Relaxed structures from a DFT study of C on As's site at the As core of the Frank partial of vacancy type in GaAs (F-43m)

They can include metastable forms and reference structures, such as a clean host or a free molecule. Learned potentials proposed many of the starting structures, and made any amorphous part.

The defect in the dipole's cell (As307CGa308, charge -1), relaxed in r2SCAN:
616
Lattice="21.3215 -21.2769 -1.8854 20.0624 21.2769 1.9412 0 0 16.0337" pbc="T T T"
As 23.97 -11.874 0.049
Ga 26.292 -11.043 0.028
As 26.294 -8.585 0.032
Ga 28.544 -7.62 0.007
As 33.075 -7.467 0.03
Ga 7.862 -6.635 0.043
As 28.515 -5.211 0.021
Ga 24.01 -4.542 0.041
As 7.916 -4.166 0.031
Ga 30.56 -3.887 0.034
As 35.281 -3.74 0.049
Ga 10.279 -3.605 -0.035
Ga 3.353 -2.956 0.03
As 24.104 -2.108 0.039
Ga 29.545 -1.703 0.035
Ga 26.367 -1.224 0.021
As 3.497 -0.471 0.04
As 37.709 -0.355 0.048
As 19.104 -18.341 0.09
Ga 21.493 -17.578 0.092
As 21.583 -15.114 0.071
Ga 23.944 -14.338 0.059
Ga 16.943 -14.096 0.076
As 16.999 -11.63 0.069
Ga 19.345 -10.941 0.064
Ga 12.426 -10.395 0.077
As 19.377 -8.49 0.062
As 12.445 -7.939 0.089
Ga 21.701 -7.75 0.052
Ga 14.813 -7.375 0.06
Ga 35.276 -6.27 0.051
As 21.708 -5.305 0.053
As 14.845 -4.943 0.064
Ga 17.186 -4.293 0.076
Ga 37.639 -2.854 0.055
As 17.232 -1.871 0.111
Ga 19.554 -1.162 0.072
Ga 12.711 -0.578 0.101
Ga 14.98 2.139 0.223
As 12.624 1.743 0.881
Ga 9.495 7.549 1.794
As 7.369 6.178 1.94
As 9.541 10.012 1.878
Ga 11.694 11.317 1.911
Ga 27.468 -14.296 2.035
As 27.478 -11.792 2.039
Ga 29.695 -10.632 2.015
As 29.765 -8.168 2.031
Ga 25.154 -7.767 2.04
Ga 31.9 -6.797 2.041
As 25.153 -5.316 2.042
Ga 27.413 -4.39 2.026
As 31.892 -4.283 2.04
As 4.502 -3.839 2.032
Ga 6.892 -3.164 2.034
Ga 34.056 -2.941 2.047
As 27.731 -1.958 2.03
Ga 22.995 -1.245 2.048
As 7.171 -0.653 2.021
As 34.065 -0.307 2.04
Ga 4.814 0.318 2.019
Ga 31.873 0.993 2.03
As 22.985 1.181 2.046
Ga 25.291 1.953 2.034
As 4.972 2.819 2.007
As 32.152 3.478 2.021
Ga 7.384 3.601 2.012
Ga 34.537 4.034 2.023
As 25.289 4.361 2.025
Ga 27.635 4.929 2.021
As 34.648 6.522 2.012
As 27.719 7.362 2.006
As 14.133 7.562 1.971
As 20.829 7.734 1.996
Ga 30.097 7.868 2.008
Ga 23.142 8.473 2
Ga 16.335 8.568 1.991
As 30.121 10.326 1.999
As 23.179 10.917 1.983
As 16.31 11.013 1.956
Ga 25.518 11.603 1.989
Ga 18.609 11.855 1.969
As 25.559 14.052 1.977
As 18.637 14.314 1.957
Ga 20.974 15.1 1.967
As 21.044 17.562 1.959
As 22.68 -18.406 2.101
Ga 17.935 -17.489 2.094
As 25.122 -15.148 2.066
As 18.061 -15.008 2.08
Ga 20.423 -14.274 2.077
As 20.478 -11.809 2.067
As 13.544 -11.33 2.07
Ga 22.817 -11.043 2.056
Ga 15.897 -10.708 2.073
As 22.842 -8.585 2.053
As 15.921 -8.257 2.074
As 8.958 -7.56 2.054
Ga 18.268 -7.609 2.067
Ga 11.307 -6.95 2.062
As 18.293 -5.172 2.071
As 11.327 -4.467 2.067
Ga 20.608 -4.445 2.06
Ga 13.735 -4.091 2.071
As 20.688 -2.011 2.063
As 13.706 -1.697 2.085
Ga 16.07 -1.008 2.111
Ga 38.95 0.455 2.05
As 16.239 1.387 2.145
Ga 18.513 2.113 2.052
As 18.449 4.533 2.113
Ga 20.749 5.296 2.057
Ga 14.199 5.158 2.454
As 11.661 4.748 2.594
As 12.817 1.574 3.394
As 10.882 6.885 3.667
Ga 12.934 8.284 3.912
As 12.899 10.712 3.923
As 15.15 14.248 3.944
As 17.503 17.597 3.948
As 19.968 20.877 3.947
Ga 26.28 -11.043 4.045
As 26.285 -8.582 4.047
As 12.447 -7.929 4.043
Ga 28.52 -7.588 4.028
As 33.08 -7.479 4.045
As 28.502 -5.189 4.038
Ga 24.015 -4.544 4.049
Ga 30.558 -3.884 4.043
Ga 3.353 -2.959 4.027
Ga 29.544 -1.701 4.018
Ga 26.37 -1.23 4.046
As 3.501 -0.475 3.999
Ga 1.163 0.397 3.995
As 30.533 0.499 4.039
Ga 35.357 0.515 4.037
As 26.398 1.15 4.046
Ga 15.076 2.491 4.014
As 8.55 2.611 4.043
As 35.614 3.049 4.032
Ga 3.754 3.651 3.995
As 28.729 4.12 4.044
As 21.895 4.451 4.038
Ga 31.117 4.482 4.038
Ga 24.201 5.191 4.044
As 31.207 6.941 4.017
Ga 33.571 7.486 4.019
As 24.264 7.621 4.002
As 17.393 7.665 3.987
Ga 26.602 8.277 3.988
Ga 19.678 8.525 3.999
As 26.638 10.712 3.987
As 19.726 10.992 3.976
Ga 29.011 11.256 4
Ga 15.137 11.768 3.954
Ga 22.051 11.773 3.983
As 22.11 14.237 3.973
Ga 24.464 14.962 3.983
Ga 17.467 15.127 3.957
Ga 19.871 18.399 3.957
As 19.105 -18.342 4.102
Ga 21.494 -17.582 4.106
As 21.581 -15.117 4.085
Ga 23.94 -14.342 4.074
Ga 16.942 -14.102 4.082
As 23.963 -11.877 4.063
As 16.999 -11.636 4.074
Ga 19.346 -10.943 4.072
Ga 12.433 -10.383 4.059
As 19.379 -8.492 4.069
Ga 21.704 -7.752 4.06
Ga 14.812 -7.359 4.084
Ga 7.859 -6.625 4.058
Ga 35.277 -6.271 4.059
As 21.713 -5.307 4.061
As 14.839 -4.923 4.093
Ga 17.187 -4.305 4.076
As 7.909 -4.151 4.063
As 35.281 -3.74 4.05
Ga 37.638 -2.852 4.063
As 24.105 -2.111 4.054
As 17.246 -1.887 4.066
Ga 19.559 -1.148 4.056
Ga 12.743 -0.715 4.138
As 37.708 -0.354 4.053
Ga 8.248 0.114 4.145
As 19.55 1.276 4.091
Ga 21.847 2.018 4.051
C 15.158 4.484 4.078
Ga 17.032 5.184 4.063
Ga 10.278 -3.612 4.17
Ga 11.022 3.076 4.243
As 10.375 -1.189 4.801
Ga 28.611 1.828 4.8
Ga 14.117 4.972 5.74
Ga 9.581 7.317 5.776
As 9.604 9.868 5.833
As 7.36 6.144 5.899
As 14.037 7.455 5.903
Ga 11.695 11.296 5.928
Ga 27.504 -14.315 6.045
As 27.493 -11.807 6.036
Ga 29.724 -10.675 5.957
As 29.777 -8.196 6.006
Ga 31.897 -6.794 6.041
Ga 27.413 -4.383 6.048
As 31.891 -4.277 6.049
As 4.47 -3.848 6.04
As 27.75 -1.954 6.048
As 34.125 -0.338 6.049
Ga 4.668 0.339 6.028
Ga 31.932 0.872 6.04
Ga 25.218 1.913 6.039
As 4.956 2.821 6
As 32.148 3.414 6.03
Ga 7.386 3.597 6.018
Ga 34.522 4.024 6.035
As 25.33 4.343 6.028
As 18.423 4.543 6.018
Ga 27.66 5.062 6.026
Ga 20.734 5.287 6.014
As 34.646 6.514 6.026
As 27.705 7.46 6.012
As 20.842 7.727 5.996
Ga 30.1 7.888 6.015
Ga 16.254 8.505 5.957
Ga 23.152 8.475 6.001
As 30.129 10.341 6.007
As 23.182 10.918 5.989
As 16.288 10.97 5.959
Ga 25.525 11.587 5.995
Ga 18.59 11.835 5.972
As 25.562 14.042 5.989
As 18.628 14.301 5.962
Ga 20.967 15.093 5.971
As 21.042 17.557 5.961
As 22.692 -18.404 6.114
Ga 17.932 -17.488 6.103
As 25.142 -15.148 6.075
As 18.058 -15.007 6.09
Ga 20.419 -14.273 6.086
As 20.476 -11.808 6.077
As 13.534 -11.309 6.077
Ga 22.814 -11.041 6.068
Ga 15.895 -10.722 6.078
As 22.841 -8.583 6.065
As 15.923 -8.277 6.075
Ga 25.152 -7.763 6.052
As 8.972 -7.567 6.06
Ga 18.266 -7.615 6.074
Ga 11.356 -7.078 6.073
As 25.153 -5.312 6.055
As 18.289 -5.18 6.075
As 11.412 -4.65 6.076
Ga 20.604 -4.452 6.064
Ga 13.747 -3.992 6.097
Ga 6.837 -3.161 6.063
Ga 34.071 -2.957 6.056
As 20.66 -2.019 6.066
As 13.86 -1.55 6.139
Ga 22.971 -1.256 6.056
Ga 16.195 -0.966 6.059
As 6.926 -0.634 6.083
Ga 38.958 0.452 6.059
As 22.941 1.17 6.05
As 16.031 1.44 6.077
Ga 18.372 2.124 6.089
As 12.201 3.449 6.311
As 10.389 -1.173 7.331
Ga 28.611 1.83 7.273
As 10.724 6.848 7.832
Ga 12.87 8.137 7.9
As 12.894 10.615 7.919
Ga 26.294 -11.044 8.046
Ga 28.545 -7.622 8.027
As 33.081 -7.483 8.044
As 28.515 -5.212 8.042
As 7.918 -4.164 8.047
Ga 10.281 -3.602 7.977
Ga 3.354 -2.954 8.046
Ga 26.366 -1.224 8.039
Ga 8.343 0.22 7.955
Ga 1.161 0.399 8.034
As 30.531 0.498 8.038
As 26.398 1.156 8.034
As 8.628 2.824 8.027
As 35.613 3.045 8.04
Ga 3.774 3.651 8.005
As 28.728 4.125 8.013
As 15.095 4.542 8.023
As 21.882 4.455 8.018
Ga 31.117 4.483 8.019
Ga 24.192 5.19 8.005
As 31.206 6.943 8.018
Ga 33.566 7.501 8.023
As 24.26 7.62 8.011
As 17.443 7.767 7.973
Ga 26.599 8.273 8.032
Ga 19.728 8.575 7.991
As 26.634 10.708 8.011
As 19.747 11.026 7.98
Ga 29.005 11.253 8.009
Ga 15.114 11.739 7.952
Ga 22.068 11.789 7.99
As 15.144 14.231 7.95
As 22.11 14.245 7.98
Ga 24.458 14.96 7.987
Ga 17.462 15.12 7.962
As 17.504 17.595 7.955
Ga 19.877 18.4 7.964
As 19.993 20.88 7.956
As 19.105 -18.342 8.108
Ga 21.494 -17.578 8.111
As 21.584 -15.114 8.089
Ga 23.946 -14.338 8.076
Ga 16.943 -14.097 8.094
As 23.972 -11.874 8.067
As 16.999 -11.631 8.087
Ga 19.345 -10.941 8.081
Ga 12.426 -10.394 8.092
As 26.295 -8.585 8.051
As 19.377 -8.491 8.079
As 12.444 -7.938 8.103
Ga 21.701 -7.75 8.069
Ga 14.813 -7.377 8.074
Ga 7.864 -6.633 8.059
Ga 35.278 -6.276 8.067
As 21.708 -5.305 8.069
As 14.846 -4.946 8.074
Ga 24.01 -4.542 8.058
Ga 17.187 -4.295 8.073
Ga 30.561 -3.89 8.057
As 35.282 -3.744 8.066
Ga 37.639 -2.855 8.072
As 24.103 -2.108 8.056
As 17.234 -1.873 8.082
Ga 29.547 -1.705 8.056
Ga 19.556 -1.163 8.082
Ga 12.71 -0.573 8.105
As 3.498 -0.469 8.058
As 37.709 -0.357 8.066
Ga 35.357 0.511 8.062
As 19.565 1.263 8.051
Ga 21.857 2.021 8.053
Ga 10.822 4.343 8.11
Ga 17.377 5.326 8.072
Ga 14.982 2.145 8.207
As 12.621 1.758 8.863
Ga 9.495 7.552 9.795
As 14.104 7.646 9.938
As 9.543 10.012 9.889
Ga 11.705 11.297 9.916
Ga 29.703 -10.639 10.033
As 29.768 -8.175 10.049
Ga 27.412 -4.39 10.045
As 4.507 -3.832 10.048
Ga 6.897 -3.159 10.049
As 27.728 -1.958 10.048
As 7.18 -0.647 10.035
Ga 4.82 0.321 10.034
Ga 31.872 0.992 10.047
Ga 25.292 1.956 10.049
As 4.987 2.821 10.02
As 32.149 3.477 10.039
Ga 7.408 3.605 10.019
Ga 34.535 4.034 10.041
As 25.282 4.363 10.032
Ga 27.63 4.929 10.033
Ga 20.815 5.301 10.04
As 7.373 6.18 9.951
As 34.647 6.522 10.029
As 27.718 7.363 10.021
As 20.841 7.742 10.009
Ga 30.096 7.868 10.023
Ga 23.152 8.479 10.013
Ga 16.348 8.572 9.973
As 30.12 10.326 10.015
As 23.185 10.924 9.999
As 16.31 11.017 9.966
Ga 25.523 11.607 10.005
Ga 18.612 11.861 9.98
As 25.562 14.055 9.994
As 18.637 14.319 9.972
Ga 20.976 15.103 9.982
As 21.045 17.564 9.975
As 22.688 -18.405 10.118
Ga 17.935 -17.488 10.11
As 25.127 -15.148 10.083
As 18.061 -15.008 10.097
Ga 20.423 -14.273 10.094
Ga 27.474 -14.297 10.051
As 20.478 -11.808 10.085
As 27.483 -11.794 10.057
As 13.543 -11.329 10.086
Ga 22.817 -11.043 10.073
Ga 15.896 -10.707 10.09
As 22.841 -8.585 10.071
As 15.92 -8.257 10.09
Ga 25.153 -7.767 10.057
As 8.958 -7.561 10.071
Ga 18.266 -7.605 10.081
Ga 11.307 -6.952 10.078
Ga 31.908 -6.817 10.059
As 25.151 -5.316 10.06
As 18.289 -5.167 10.08
As 11.324 -4.468 10.082
Ga 20.607 -4.447 10.075
As 31.897 -4.299 10.058
Ga 13.733 -4.099 10.08
Ga 34.057 -2.948 10.065
As 20.686 -2.012 10.076
As 13.709 -1.706 10.088
Ga 22.992 -1.244 10.063
Ga 16.086 -1.057 10.09
As 34.064 -0.311 10.058
Ga 38.95 0.454 10.068
As 22.986 1.183 10.059
As 16.256 1.332 10.1
Ga 18.524 2.097 10.079
As 18.531 4.525 10.061
Ga 14.013 5.251 10.098
As 11.589 4.738 10.532
As 12.751 1.505 11.387
As 10.863 6.868 11.676
Ga 12.911 8.258 11.926
As 12.9 10.693 11.942
Ga 28.521 -7.59 12.045
Ga 3.355 -2.957 12.044
Ga 29.545 -1.703 12.032
As 3.505 -0.473 12.015
Ga 1.165 0.398 12.011
Ga 15.045 2.119 12.04
As 35.613 3.048 12.048
Ga 3.766 3.65 12.01
As 31.205 6.941 12.034
Ga 33.569 7.486 12.036
As 24.266 7.623 12.019
As 17.438 7.775 12.006
Ga 26.604 8.278 12.005
Ga 19.732 8.58 12.016
As 26.639 10.712 12.003
As 19.747 11.031 11.993
Ga 29.012 11.256 12.016
Ga 15.136 11.758 11.971
Ga 22.071 11.795 12
As 15.151 14.239 11.961
As 22.119 14.254 11.989
Ga 24.472 14.971 11.999
Ga 17.466 15.124 11.974
As 17.503 17.596 11.965
Ga 19.871 18.399 11.974
As 19.969 20.877 11.965
As 19.107 -18.342 12.117
Ga 21.497 -17.582 12.121
As 21.583 -15.117 12.101
Ga 23.943 -14.343 12.09
Ga 16.941 -14.101 12.099
As 23.964 -11.877 12.079
As 16.998 -11.634 12.091
Ga 26.282 -11.044 12.061
Ga 19.344 -10.939 12.089
Ga 12.432 -10.384 12.076
As 26.286 -8.583 12.063
As 19.375 -8.486 12.086
As 12.446 -7.929 12.06
Ga 21.702 -7.751 12.076
As 33.087 -7.498 12.067
Ga 14.81 -7.358 12.1
Ga 7.856 -6.63 12.075
Ga 35.279 -6.279 12.077
As 21.709 -5.306 12.078
As 28.503 -5.19 12.055
As 14.837 -4.923 12.109
Ga 24.011 -4.542 12.066
Ga 17.187 -4.309 12.092
As 7.901 -4.158 12.079
Ga 30.56 -3.886 12.055
As 35.282 -3.746 12.068
Ga 37.638 -2.855 12.08
As 24.101 -2.108 12.071
As 17.243 -1.892 12.082
Ga 19.558 -1.161 12.073
Ga 26.365 -1.228 12.063
Ga 12.714 -0.772 12.15
As 37.708 -0.356 12.07
As 30.531 0.499 12.055
Ga 35.357 0.514 12.053
As 26.396 1.153 12.063
As 19.563 1.267 12.108
Ga 21.859 2.021 12.066
As 8.568 2.617 12.059
As 28.721 4.121 12.06
As 15.162 4.51 12.101
As 21.906 4.455 12.056
Ga 31.111 4.482 12.054
Ga 24.21 5.192 12.061
Ga 17.425 5.34 12.064
Ga 10.27 -3.632 12.191
Ga 8.253 0.117 12.162
Ga 11.045 3.101 12.261
As 10.357 -1.215 12.832
Ga 28.61 1.829 12.817
Ga 9.584 7.305 13.811
As 7.361 6.142 13.92
As 9.609 9.856 13.855
Ga 29.726 -10.68 13.977
As 29.779 -8.199 14.022
Ga 4.67 0.34 14.046
As 4.965 2.821 14.018
As 32.146 3.415 14.046
Ga 7.401 3.596 14.043
Ga 27.655 5.063 14.046
As 34.645 6.514 14.042
As 14.005 7.511 13.966
As 27.703 7.46 14.03
As 20.852 7.733 14.019
Ga 30.099 7.887 14.032
Ga 16.259 8.503 14.009
Ga 23.16 8.479 14.022
As 30.128 10.341 14.024
As 23.185 10.922 14.007
As 16.286 10.97 13.982
Ga 11.707 11.27 13.96
Ga 25.528 11.587 14.014
Ga 18.591 11.838 13.994
As 25.561 14.041 14.007
As 18.627 14.303 13.981
Ga 20.968 15.095 13.99
As 21.044 17.559 13.979
As 22.692 -18.405 14.13
Ga 17.933 -17.487 14.117
As 25.142 -15.149 14.092
As 18.058 -15.006 14.106
Ga 20.419 -14.272 14.101
Ga 27.505 -14.316 14.067
As 20.476 -11.807 14.092
As 27.493 -11.809 14.053
As 13.534 -11.309 14.094
Ga 22.813 -11.041 14.083
Ga 15.895 -10.72 14.096
As 22.84 -8.582 14.08
As 15.921 -8.274 14.094
Ga 25.151 -7.763 14.068
As 8.97 -7.569 14.077
Ga 18.264 -7.609 14.094
Ga 11.355 -7.083 14.092
Ga 31.897 -6.794 14.054
As 25.152 -5.312 14.07
As 18.284 -5.173 14.1
As 11.41 -4.656 14.098
Ga 20.602 -4.453 14.083
Ga 27.412 -4.382 14.062
As 31.892 -4.278 14.061
Ga 13.745 -3.997 14.117
As 4.47 -3.848 14.058
Ga 6.837 -3.161 14.08
Ga 34.071 -2.957 14.071
As 20.657 -2.02 14.088
As 27.749 -1.953 14.06
Ga 22.968 -1.255 14.074
Ga 16.206 -1.016 14.108
As 6.928 -0.632 14.1
As 34.124 -0.338 14.065
Ga 38.959 0.452 14.075
Ga 31.931 0.872 14.056
As 22.941 1.172 14.07
As 16.058 1.383 14.15
Ga 25.219 1.914 14.058
Ga 18.39 2.114 14.096
Ga 34.521 4.025 14.05
As 25.323 4.345 14.055
As 18.496 4.539 14.094
Ga 13.914 5.064 14.135
Ga 20.794 5.289 14.065
As 13.857 -1.555 14.16
As 12.124 3.415 14.397
Ga 28.611 1.831 15.29
As 10.388 -1.177 15.36
As 10.725 6.832 15.87
Ga 8.338 0.217 15.983
Ga 3.773 3.651 16.019
As 28.728 4.126 16.03
Ga 31.117 4.484 16.035
Ga 24.192 5.189 16.044
As 31.206 6.943 16.035
Ga 33.567 7.501 16.04
As 24.259 7.62 16.033
As 17.44 7.765 16.014
Ga 12.868 8.129 16
Ga 19.726 8.573 16.012
As 12.895 10.609 15.973
As 26.633 10.706 16.03
As 19.745 11.025 16
Ga 29.004 11.252 16.027
Ga 15.114 11.737 15.982
Ga 22.067 11.788 16.008
As 15.144 14.229 15.972
As 22.109 14.245 15.998
Ga 24.457 14.959 16.004
Ga 17.462 15.119 15.983
As 17.504 17.594 15.973
Ga 19.877 18.4 15.982
As 19.994 20.88 15.972
Ga 1.161 0.399 16.05
As 30.531 0.499 16.055
Ga 35.358 0.513 16.077
As 26.398 1.156 16.052
As 19.566 1.263 16.071
Ga 21.858 2.021 16.075
As 8.619 2.82 16.071
As 35.613 3.046 16.054
As 21.881 4.455 16.082
Ga 17.371 5.323 16.118
Ga 26.599 8.272 16.052
Ga 10.817 4.336 16.23
As 15.088 4.541 16.235
